Calculations on a sheet of Sn3V2O8 with HSEsol yield a calculated direct gap E_g,dir of 3.153 eV.